Simulation summary

r²SCAN gives Y6Fe4AgAu (I4/mmm) (remark: doubtful: it relaxed to a cell whose proportions differ from the given one's by over 8%) an elastic constant C13 of 40.07 GPa, an elastic constant C33 of 124.3 GPa, an elastic constant C44 of 26.14 GPa, a largest spin moment on one atom of 2.753 μB, a Poisson's ratio (Hill average) of 0.293 and a longitudinal speed of sound in a polycrystal of 4.013 km/s.

Experimentally, unstrained NpO2F2 (R-3m) has a density of 6.41 g/cm³ (calculated from X-ray cell, X-ray diffraction). Experimentally, unstrained NpO2F2 (UO2F2 type, R-3m) has a = 4.178, c = 15.8 Å. rVV10 predicts that NpO2F2 (R-3m) (+1% uniaxial strain along [11-20]) has a lattice constant c of 14.85 Å, a density of 6.595 g/cm³, a mean distance to the nearest neighbour of 2.038 Å, a shortest distance from O to its first shell of neighbours of 1.774 Å, a longest distance from O to its first shell of neighbours of 1.774 Å and a mean transverse strain of -0.307 %.

Measurements on Fe3Ga (Fm-3m) find an ordered moment of 1.5 μB (for Fe, 298 K, site A). MVS gives L12 Fe$_3$Ga (Pm$\bar{3}$m) a density of states within about 0.2 eV of the Fermi level of 0.550 states/eV per atom, a mean Fermi velocity of 3.264 10⁵ m/s, a spin polarisation near the Fermi level of -39.67 % and a largest spin moment on one atom of 2.646 μB.

r²SCAN gives TlGaF$_6$ (R$\bar{3}$) (-1.5% biaxial strain in the (0001) plane) a volume of 13.0 Å³ per atom.

GGA-PBEsol predicts that PdAu$_6$Sn (I4/mmm) has a volume of 17.2 Å³ per atom.

HSE gives AgMgInTe3 (Cm) (remark: doubtful: it includes the strain energy of another functional's geometry) a formation energy of -0.61 eV per atom.

HSE gives RuCu5Al4 (P3m1) a formation energy of 0.04 eV per atom.

HSE gives NaLiWO$_4$ (I$\bar{4}$) an electron effective mass of 0.83 electron masses.